{"formula": "ordered Hf0.8Zr0.2Se1.2Te0.8", "sg": "P3m1, trigonal", "case": "neutral V_Te (site 3 of 4), 45-atom simulation cell, with respect to the elemental phases", "xc": "r2SCAN+D3(BJ)", "defect formation energy [eV]": 2.68}
{"formula": "Ca2CuGa3Al4", "sg": "P-4m2, tetragonal", "case": "neutral V_Ga (5-fold site), 30-atom simulation cell, with respect to the elemental phases", "xc": "HSE06", "remark": "doubtful: it includes the strain energy of another functional's geometry", "defect formation energy [eV]": 1.59}
{"formula": "Mo4Co3", "sg": "Cmmm", "case": "neutral C interstitial, 28-atom cell, Co-rich", "xc": "r2SCAN+rVV10", "defect formation energy [eV]": 0.96}
{"formula": "PdSeO3", "case": "neutral Pd-on-Se antisite in a sheet, 40-atom cell, from the pure elements", "xc": "PBEsol", "defect formation energy [eV]": 3.04}
{"formula": "ordered Pb2SnS1.5Te1.5", "sg": "P3m1, trigonal", "case": "neutral Sn_i, 48-atom simulation cell, with respect to the elemental phases", "xc": "HSE06", "remark": "doubtful: it includes the strain energy of another functional's geometry", "defect formation energy [eV]": 2.31}
{"formula": "Li4Sr3Ge2N6", "sg": "C2/m, monoclinic", "case": "neutral V_N (4-fold site), 45-atom simulation cell, with respect to the elemental phases", "xc": "r2SCAN+D3(BJ)-ATM", "defect formation energy [eV]": 3.29}
{"formula": "HfTa2C2", "sg": "Immm, orthorhombic", "case": "neutral Ta_Hf, 35-atom simulation cell, with respect to the elemental phases", "xc": "PET-OMat-S (machine-learned potential)", "defect formation energy [eV]": 0.64}
{"formula": "Ti5GeSi2", "sg": "Fmmm", "case": "neutral N interstitial, 32-atom cell, from the pure elements", "xc": "PET-OMat-S (machine-learned potential)", "defect formation energy [eV]": -1.04}
{"formula": "ordered In0.6Ga0.4Te", "sg": "C2/m, monoclinic", "case": "neutral In_Te (site 1 of 3), 30-atom simulation cell, with respect to the elemental phases", "xc": "BEEF-vdW", "remark": "doubtful: it includes the strain energy of another functional's geometry", "defect formation energy [eV]": 0.57}
{"formula": "HfPd14Ag", "sg": "P4/mmm, tetragonal", "case": "neutral V_Pd (site 2 of 5), 32-atom simulation cell, with respect to the elemental phases", "xc": "MACE-MPA-0 (machine-learned potential)", "defect formation energy [eV]": 1.01}
{"formula": "ordered Ta2.5Nb1.5CN", "sg": "P3m1, trigonal", "case": "neutral V_N (next to 6 Ta), 48-atom simulation cell, with respect to the elemental phases", "xc": "PET-OMat-S (machine-learned potential)", "defect formation energy [eV]": 2.58}
{"formula": "Zn4SSeTe2", "sg": "Pmm2", "case": "neutral Se-on-S antisite, 32-atom cell, from the pure elements", "xc": "r²SCAN", "defect formation energy [eV]": 0.14}
{"formula": "Ba3Cu3Si2", "sg": "R-3m, rhombohedral", "case": "neutral Ba_Cu, 32-atom simulation cell, with respect to the elemental phases", "xc": "BEEF-vdW", "remark": "doubtful: it includes the strain energy of another functional's geometry", "defect formation energy [eV]": 2.56}
{"formula": "Sr2Ag3GaAl4", "sg": "P-4m2, tetragonal", "case": "neutral Ar_i, 30-atom simulation cell, with respect to the elemental phases", "xc": "r²SCAN", "defect formation energy [eV]": 4.05}
{"formula": "HfRh6Ge3P", "sg": "P-6m2, hexagonal", "case": "neutral Hf_Ge, 33-atom simulation cell, with respect to the elemental phases", "xc": "PBEsol", "defect formation energy [eV]": 0.84}
{"formula": "NbCo2Sn", "sg": "Pmma", "case": "neutral Nb vacancy (14-fold site), 32-atom cell, from the pure elements", "xc": "TM", "remark": "doubtful: it includes the strain energy of another functional's geometry", "defect formation energy [eV]": 0.74}
{"formula": "TiTa5W6", "sg": "C2/m, monoclinic", "case": "neutral O_i, 24-atom simulation cell, with respect to the elemental phases", "xc": "HSE06", "remark": "doubtful: it includes the strain energy of another functional's geometry", "defect formation energy [eV]": -2.98}
{"formula": "Hf3Fe8Ga", "sg": "Cm, monoclinic", "case": "neutral Fe_Hf (next to 12 Fe, 3 Ga and 1 Hf), 36-atom simulation cell, with respect to the elemental phases", "xc": "r²SCAN", "remark": "doubtful", "defect formation energy [eV]": 1.44}
{"formula": "In3Ga5As8", "sg": "P1", "case": "neutral As vacancy (site 8 of 8), 32-atom cell, from the pure elements", "xc": "r2SCAN+SOC", "remark": "doubtful: it includes the strain energy of another functional's geometry", "defect formation energy [eV]": 3.07}
{"formula": "IrPd3In4", "sg": "P4/mmm, tetragonal", "case": "neutral Pd_In (next to 6 In, 4 Ir and 4 Pd), 32-atom simulation cell, with respect to the elemental phases", "xc": "HSE06", "remark": "doubtful: it includes the strain energy of another functional's geometry", "defect formation energy [eV]": 0.63}
{"formula": "Mg12RhIn3", "sg": "P4/mmm", "case": "neutral Mg vacancy (site 4 of 5), 32-atom cell, from the pure elements", "xc": "r²SCAN", "defect formation energy [eV]": 0.90}
{"formula": "In3Sn5", "sg": "Pmmm, orthorhombic", "case": "neutral V_In (next to 2 In and 10 Sn), In-rich limit, 32-atom supercell", "xc": "LDA", "remark": "doubtful", "defect formation energy [eV]": 0.26}
{"formula": "YSc6InN8", "sg": "P4/mmm, tetragonal", "case": "neutral In_Sc (site 2 of 3), 32-atom simulation cell, with respect to the elemental phases", "xc": "HSE06", "remark": "doubtful: it includes the strain energy of another functional's geometry", "defect formation energy [eV]": 4.83}
{"formula": "TiCu4ZnAl2", "sg": "P4/mmm, tetragonal", "case": "neutral V_Cu, 32-atom simulation cell, with respect to the elemental phases", "xc": "HSE06", "remark": "doubtful: it includes the strain energy of another functional's geometry", "defect formation energy [eV]": 0.78}
{"formula": "In2Se5", "sg": "I4/m", "case": "neutral In vacancy, 28-atom cell, In-rich", "xc": "MACE-MPA-0+D3(BJ) (machine-learned potential)", "defect formation energy [eV]": 2.33}
{"formula": "La5YAs6", "sg": "C2/m", "case": "neutral As vacancy (site 1 of 2), 36-atom cell, from the pure elements", "xc": "r²SCAN", "defect formation energy [eV]": 3.75}
{"formula": "Cd5ZnSTe5", "sg": "P3m1, trigonal", "case": "neutral V_Cd (site 4 of 5), 36-atom simulation cell, with respect to the elemental phases", "xc": "HSE06", "remark": "doubtful: it includes the strain energy of another functional's geometry", "defect formation energy [eV]": 3.79}
{"formula": "ordered Hf0.5Zr0.5Pd2In", "sg": "P-6m2, hexagonal", "case": "neutral In_Pd (next to 3 Hf, 3 In, 4 Pd and 1 Zr), 32-atom simulation cell, with respect to the elemental phases", "xc": "PBEsol", "defect formation energy [eV]": 0.96}
{"formula": "Ca2CuZn4Ge3", "sg": "P-4m2, tetragonal", "case": "neutral V_Ge (4-fold site), 30-atom simulation cell, with respect to the elemental phases", "xc": "MACE-MPA-0 (machine-learned potential)", "defect formation energy [eV]": 0.70}
{"formula": "InGaBAs3", "sg": "P1, triclinic", "case": "neutral V_In (site 2 of 2), 24-atom simulation cell, with respect to the elemental phases", "xc": "r²SCAN", "remark": "doubtful", "defect formation energy [eV]": 2.04}
{"formula": "Hf8C3N3S2", "sg": "P-3m1, trigonal", "case": "neutral V_Hf (next to 6 N), 48-atom simulation cell, with respect to the elemental phases", "xc": "HSE06", "remark": "doubtful: it includes the strain energy of another functional's geometry", "defect formation energy [eV]": 1.87}
{"formula": "NbMoCo4", "sg": "R-3m, rhombohedral", "case": "neutral V_Mo, 36-atom simulation cell, with respect to the elemental phases", "xc": "SevenNet-l3i5 (machine-learned potential)", "defect formation energy [eV]": 1.87}